PBEsol + dilute-defect thermodynamics run on Zr4Al3 [P6/mmm], V_Al (remark: the same calculation in r2SCAN missed its lab check on diffusion in compounds) finished: apparent activation energy of defect formation at 300 °C in the perfectly stoichiometric compound = 2.05 eV, E_f^eff (300 °C, 0.2 at.% excess Al) = 2.86 eV, E_f^eff (300 °C, 0.2 at.% excess Zr) = 1.24 eV